{"compound": "amorphous In-Ga mixed oxide with a molar In-to-Ga ratio of 3:1", "system": "In atom (with a share of the trapped electrons; neighbours O at 2.12, 2.22, 2.24, 2.27 and 2.61 Å; nearest metal In at 2.79 Å; 5.37 Å from the defect) at an O vacancy holding one H (charge -1; as H on metal; the missing O was bonded to 3 In and 1 Ga; nearest metals Ga at 1.6 Å, In at 2.3 Å, In at 2.6 Å, In at 3.0 Å and In at 3.6 Å)", "method": "HSE06 ΔSCF on r²SCAN geometries", "remark": "not checked against measurements; a learned potential made the glass; it may ionize in a larger cell; metals trap two of the electrons, and in HSE06 such forms are almost never as stable as charge +1; without the cell's charged background, about 0.2 eV higher per unit of positive charge", "In 3d core-level binding energy shift relative to the In average in the defect-free film [eV]": -0.53}
{"compound": "vacancy-compensated Co-doped Pca2₁ ZrO2, Co on 9.38% of cation sites and vacancies on 4.69% of O sites", "system": "σ = 0, Zr29Co3O61 SQS (one configuration), monodomain, direction 1 = longest axis, direction 3 = +P defined from the fluorite structure", "method": "DFT (r2SCAN)", "remark": "not checked against measurements", "e33 piezoelectric coefficient [C/m²]": -0.65, "e31 piezoelectric coefficient [C/m²]": -0.75, "e32 piezoelectric coefficient [C/m²]": -1.15, "e15 piezoelectric coefficient [C/m²]": -0.09, "e24 piezoelectric coefficient [C/m²]": 0.61}
{"compound": "migration of Pd atoms along the symmetric Σ7 [-111] tilt grain boundary on the (321) plane in fcc Au", "method": "DFT (r2SCAN)", "remark": "this method missed its lab check", "energy of the segregated solute minus that at its most stable site in bulk Au [eV]": 0.05}
{"compound": "tetragonal TiBaO3", "system": "Si substituting for Ti (Si_Ti), dopant-favourable growth limit, (Δμ_Si, Δμ_Ti) = (-7.38, -8.22) eV with respect to the elements", "method": "r²SCAN with HSE06 band edges", "remark": "the perfect host is probably unstable at 0 K; not checked against measurements", "E_form at the VBM (q = +2) [eV]": 0.18, "E_form at the VBM (q = 0) [eV]": 1.61, "ΔH_f (E_F = E_VBM + E_g/2) [eV]": 1.61}
{"compound": "monoclinic HfO2", "system": "interstitial N (N_i), net spin moment: 1 μB for charge -2, 0 μB for charge -3", "method": "HISS", "remark": "one charge is never the lowest (negative U); the same atoms are lower as another defect; the carrier changes its orbital on the way; the host also self-traps holes; from an extrapolated curve; such barriers missed their lab check, and real ones can be far lower", "hole capture barrier E_b (classical, CCD, initial charge state q = -3) [eV]": 0.67}
{"compound": "surface reaction RhCl(PF3)(ads) → RhCl(ads) + PF3(ads) on CN-covered Rh(111) (2.0 CN per nm²)", "system": "periodic surface cell of 1.01 square nanometres", "method": "optB88-vdW//rev-vdW-DF2", "remark": "the same calculation in rev-vdW-DF2 missed its lab check on clean surfaces' barriers; the barrier may be too high, as the path starts above the reactants' lowest state", "barrier height from the adsorbed reactant to the transition state [eV]": 1.25, "reverse activation energy relative to the separately adsorbed products [eV]": 1.64, "change in apparent activation energy relative to the clean surface, both measured from the gas phase [eV]": 0.15}
{"compound": "gaseous SiFBrI⁻", "system": "singlet, anion of: bromofluoroiodosilyl radical", "method": "ωB97X-D3(BJ)", "harmonic wavenumber of normal mode 1 of 6 in order of increasing frequency [cm-1]": 81, "harmonic wavenumber of normal mode 2 of 6 in order of increasing frequency [cm-1]": 160, "harmonic wavenumber of normal mode 3 of 6 in order of increasing frequency [cm-1]": 202, "harmonic wavenumber of normal mode 4 of 6 in order of increasing frequency [cm-1]": 302, "harmonic wavenumber of normal mode 5 of 6 in order of increasing frequency [cm-1]": 353, "harmonic wavenumber of normal mode 6 of 6 in order of increasing frequency [cm-1]": 756}
{"compound": "amorphous Si3N4 with 4.3 NH2 and 4.3 NH per nm²", "system": "reaction N-H* + MoCl5 → N-MoCl4* + HCl at a full inhibitor layer of benzotriazole (bound by benzotriazole + NH2* → C6H4N3* + NH3; 3.4 per nm²), 1.16 nm² cell, gas at 10 Pa", "method": "transition-state theory on rev-vdW-DF2//r²SCAN+rVV10", "remark": "not checked against measurements; a higher saddle may lie on the way; an unconfirmed saddle; its edge-sharing tetrahedra may be unusually reactive; one patch of a glass that a learned potential made; the slab has a lower form; with estimated vibrations", "log10 of the rate constant from the adsorbed state in s⁻¹ at 400 °C": -8.4}
{"compound": "InGaZnO4 (amorphous)", "system": "O atom (bonded to 3 In and 1 Zn; 2.61 Å from the defect) at an O vacancy holding two H (charge +2; as one H on metal and a hydroxyl; the missing O was bonded to 3 In and 1 Zn; nearest metals Zn at 1.7 Å, In at 2.2 Å, In at 2.3 Å, In at 2.5 Å and Zn at 3.0 Å)", "method": "DFT (r2SCAN)", "remark": "such values missed their lab check; a learned potential made the glass", "¹⁷O C_Q [MHz]": 1.40, "asymmetry parameter of the nuclear quadrupole interaction": 0.11}
{"compound": "(0001) face of ruthenium with 25% of its hcp hollows filled by oxygen in a 2×2 superstructure", "system": "Cl atom (bonded to 3 Ru of the surface; one of 2 alike) of reacted GaCl3 (split into ClGa (on Ru) and 2 × Cl (on Ru)), at a coverage of 0.99/nm²", "method": "RPBE ΔSCF on r²SCAN+rVV10 geometries", "remark": "its lab check passed, but had no case like this; other products may be lower", "chlorine 2p3/2 electron binding energy below the Fermi level after calibration against a single experimental peak [eV]": 198.70}
{"compound": "wurtzite ZnO with In on 12.5% of the cation sites and compensating vacancies on 6.25% of the cation sites", "system": "stress-free, one quasi-random Zn39In6O48 cell", "method": "DFT (PBEsol)", "remark": "not checked against measurements; the gap is narrow, which makes responses unsure", "ε_⊥(0) relative to c at fixed strain": 10.55, "ε_zz (static, z ∥ c) at constant strain": 12.52}
{"compound": "gaseous W(CO)5(N2)⁺", "system": "doublet, cation of: pentacarbonyl(dinitrogen)tungsten", "method": "ωB97X-D3(BJ)", "maximum Hirshfeld spin on an individual carbonyl ligand": 0.12, "Hirshfeld spin population on the dinitrogen ligand": 0.06}
{"compound": "amorphous SiO2 with 4.1 OH/nm²", "system": "reaction O-[C5H13O2Si]* + HfCp2Me2 → O-Hf(C5H5)2Me* + [C5H13O2Si]Me (HfCp2Me2 = bis(cyclopentadienyl)dimethylhafnium) at a full inhibitor layer of trimethoxy(propyl)silane (bound by Si(nPr)(OMe)3 + H* → SiC5H13O2* + CH4O; 2.8 per nm²), less one molecule per cell,, 1.45 nm² periodic slab model", "method": "ωB97M-V//r²SCAN+rVV10", "remark": "not checked against measurements; one patch of a glass that a learned potential made; the slab has a lower form", "energy of the adsorbed products relative to the separated reactants [eV]": -0.66, "reaction energy between isolated reactants and isolated products [eV]": -0.40}
{"compound": "an isolated pair of neutral P and Br atoms", "system": "lowest electronic state found, head-on collision, by centre-of-mass energy", "method": "scalar-relativistic r²SCAN", "remark": "not checked against measurements", "apsis of the collision at 1 eV [angstrom]": 1.689, "apsis of the collision at 3 eV [angstrom]": 1.621, "apsis of the collision at 10 eV [angstrom]": 1.475, "apsis of the collision at 30 eV [angstrom]": 1.275, "apsis of the collision at 100 eV [angstrom]": 0.999, "apsis of the collision at 300 eV [angstrom]": 0.735}
{"compound": "CH4 adsorbed on GaN(0001) with OH on 3/4 of the top Ga atoms and H2O on the remaining 1/4", "system": "intact molecule, surface coverage 0.95 nm^-2", "method": "RPBE-D3//r²SCAN+rVV10", "remark": "not checked against measurements; the slab has an unscreened polarization field; the surface is metastable, as it has a lower form", "ΔE_ads (negative means binding) [eV]": -0.15}
{"compound": "amorphous 5:1:3 indium-gallium-zinc oxide", "system": "O atom (bonded to 2 In and 2 Zn at 2.02 to 2.13 Å), quenched sample no. 3, free of defects", "method": "DFT (r2SCAN)", "remark": "such values missed their lab check; a learned potential made the glass", "¹⁷O C_Q [MHz]": -2.53, "asymmetry parameter of the nuclear quadrupole interaction": 0.75}